First-principles data

When a-InGaZnO4 containing one V_O (electron chemical potential at the CBM, ½O2 as the reservoir) is calculated with DFT-HSE06 (remark: a learned potential made the glass; not checked against measurements), the SD over samples of the formation energy at the ground-state site, q = +2 is 0.19 eV and the SD over samples of the formation energy at the ground-state site, q = 0 is 0.23 eV.
We ran B2GP-PLYP-D3(BJ)//ωB97X-D3(BJ) on the gas-phase dissociative electron attachment e⁻ + RuCpEt → RuCp⁻ + C2H5 (remark: not checked against measurements; a ground state's spin is unsure) and found that its thermodynamic energy threshold E_thr at 0 K is 2.81 eV.
When CH3C(CH)CH3* on Cu(111) is calculated with RPBE//rev-vdW-DF2 (remark: the same calculation in rev-vdW-DF2 missed its lab check), the reaction energy of formation from gaseous CH4 and gaseous H2 is 4.91 eV.
When F on O's site in amorphous In-Ga-Zn oxide (In:Ga:Zn = 2:1:3) (at an O site originally bonded to Zn at 1.98 Å, Zn at 2.08 Å, In at 2.17 Å, In at 2.22 Å) is calculated with HISS (remark: a learned potential made the glass; not checked against measurements; one site in one model; in a larger cell the conduction band may take its electrons), the E_CBM - E(+/-) is -1.01 eV.
We ran HISS on one N atom replacing one O atom in amorphous In-Ga oxide (In:Ga atomic ratio 1:5) (O site originally coordinated by three Ga atoms at 1.84, 1.84 and 1.92 Å) (remark: a learned potential made the glass; not checked against measurements, and a related check on crystals missed; a single hole may be bound too weakly; one site in one model) and found that its E_CBM - E(0/-) is 1.60 eV and its E(0/-) - E_VBM is 2.66 eV.
We ran r2SCAN+rVV10 on the reaction Al(CH3)3(g) → Al(CH3)2* + CH3* (dissociative adsorption; Al(CH3)2 goes to the N rest atom and CH3 to the Ga adatom) at an adatom and the nearest rest atom (bare Ga and bare N) on bare GaN(000-1)-2×2 surface with Ga adatoms (1.05 nm² surface cell) and found that its new Al-N bond length in the product is 1.83 Å and its new C-Ga bond length in the product is 1.95 Å.
We ran r2SCAN+rVV10 on initially clean m-HfO2(-111) with an adsorbed HBr density of 10.7 × 10¹⁴ cm⁻² (1.31 nm² surface cell) (remark: a rebuilt layer, which a real surface needn't reach) and found that its ⟨q_Bader⟩ before modification, lifted surface O bonded to 3 added H is -1.25 e and its final mean Bader charge on lifted surface O with 3 bonds to added H is -1.21 e.
When the reaction Ir(EtCp)(cod)(g) + Al(CH3)3(g) → IrAl(s) + 18/7 cyclo[C(CCH2)CHCHCHCH](g) + 51/7 H2(g) (cod: 1,5-cyclooctadiene) is calculated with CCSD(T) with measured sublimation enthalpies and rev-vdW-DF2's formation energy of the solid, the reaction enthalpy at 298 K is 6.93 eV.